Si: the Si(001) surface with 2 F and 1 O added, structure 51a699 was studied in r²SCAN, where its energy from the start equals -4.98 eV. Al2O3: α-Al2O3 with 1 O and 1 H added, in charge state −1, structure cdbc1c was studied in PBEsol, where its energy from the start equals -1.37 eV. Within PBEsol, GaN: GaN with 1 O added, and 1 Ga and 1 N removed, in charge state −1, structure 405e11 is found to have an energy from the start of 3.04 eV. SiC: 4H-SiC with 2 C and 1 O added, and 1 Si removed, structure 436d65 was studied in PBEsol, where its energy from the start equals 0.05 eV. SiO2: α-quartz with 1 N and 1 O added, structure 6d161e was studied in r²SCAN, where its energy from the start equals -0.85 eV. HfO2: monoclinic HfO2 with 2 Ta added, and 2 Hf and 1 O removed, in charge state +2, structure 96b539 was studied in PBEsol, where its energy from the start equals -0.38 eV. Within PBEsol, ZrO2: monoclinic ZrO2 with 2 Cl and 1 F added, and 2 O removed, in charge state +1, structure a2a644 is found to have an energy from the start of -0.24 eV. BN: monolayer hexagonal BN with 1 C, 1 N and 1 H added, structure 777c06 was studied in r²SCAN, where its energy from the start equals -1.07 eV. Within PBEsol, Cu(111) + 2 C + 3 O (structure 795037) is found to have an energy from the start of -1.10 eV. AlN: AlN with 1 C and 2 O added, and 2 N removed, in charge state −2, structure fee380 was studied in PBEsol, where its energy from the start equals -0.43 eV.